First-principles data

Crystal	Symmetry	Case	Method	Remark	Mean electron effective mass [electron masses]
SrPbTi2O6	#99	-	r2SCAN meta-GGA	doubtful	0.71
ordered Mg0.5Zn0.5O	#166	-	WC	-	0.26
LaSc2BiO6	#146	-	GGA-PBE	-	0.67
ordered W0.25Mo0.75O3	-	freestanding sheet, +2% biaxial strain in its plane	GGA-PBE	-	0.86
Sr2TiSnO6	I4/m	+1% uniaxial strain along [001]	GGA-PBE	-	0.57
Pb2HfZrO6	#107	+2% biaxial strain in the (110) plane, other dimensions held	GGA-PBEsol	-	0.34
Sn2CSiO8	#5	+3% biaxial strain in the (100) plane, other dimensions held	PBEsol+D3(BJ)	-	0.75
MnSe2O6	#14	+3% uniaxial strain along [001]	GGA-PBEsol	-	1.68
WMo3S2Se6	Cm	-3% biaxial strain in the (100) plane	PBE+D3(BJ)	doubtful	0.44
Ga2AlP2As	P3m1	-	WC	doubtful	0.12
ordered Mg0.75Cd0.25O	#221	-1% biaxial strain in the (111) plane	AM05	-	0.26
Mg2CdIn2SiO8	#8	+1.6% biaxial strain in the (001) plane	r2SCAN meta-GGA	-	0.29
In2GaAlO6	#146	at 8 GPa	GGA-PBEsol	-	0.24
Ga4Al2SbPAs4	C2	-1% biaxial strain in the (001) plane	GGA-PBEsol	-	0.07
GeSi2N4	#11	+2% biaxial strain in the (001) plane	r2SCAN meta-GGA	-	0.40
SnGeO3	#12	-1.5% biaxial strain in the (001) plane	r²SCAN+rVV10	doubtful	0.27
Zn3SSeTe	#156	-	GLLB-SC	-	0.13
PbZnSSe	#156	at 2 GPa	WC	-	0.67
Ba2HgO3	C2/c	-	revPBE+D3(BJ)	-	0.52
Sb2SSeTe	#160	+1.5% biaxial strain in the (0001) plane, other dimensions held	revPBE+D3(BJ)	-	0.33
Al4Sb3As	P-43m	-	GGA-PBE	-	0.17
ScYAl2O6	#164	-	DFT-LDA	-	0.42
YAlN2	#12	-	GGA-PBEsol	-	0.38
Si2CO6	#5	+1.2% uniaxial strain along [010]	PBE+D3	-	0.54